DFT results

[PBEsol] ErCoZn (Imma): formation enthalpy = -0.2 eV per atom
[HSE06] orthorhombic Ge3Pb2C3 (Fmm2): formation enthalpy = 1.0 eV per atom
[optB88-vdW] SrMg7O8 (P3m1): formation enthalpy = -2.9 eV per atom
[PET-OMat-S (machine-learned potential)] orthorhombic Ni3ZnSr2Si4N2 (C222): formation enthalpy = -0.7 eV per atom
[PET-OMat-S (machine-learned potential)] SrLaNi2N2 (P-4m2): formation enthalpy = -0.8 eV per atom
[r²SCAN+rVV10] SnGeO4 (I41md): formation enthalpy = -1.9 eV per atom
[r2SCAN] orthorhombic CdSiPSb (I212121): formation enthalpy = -0.1 eV per atom
[BEEF-vdW] monoclinic Sn2Na2O5 (C2/m) (remark: doubtful: it includes the strain energy of another functional's geometry): formation enthalpy = -1.5 eV per atom